r2SCAN with HSE06 band edges run on LiNbO3-type LiTaO3, As at an interstitial site (As_i) (remark: a lower state may be missing; the guest may have taken a host atom's site) finished: maximum stable charge state, q_max = 5 e
HSE06 run on ordered Ga0.5Al0.5Sb (space group P-4m2), substitutional Pb impurity at the Al site (Pb_Al), ordered alloy (remark: this method missed its lab check) finished: maximum stable charge state, q_max = 1 e, lower end of the stable charge-state range = 0.00 e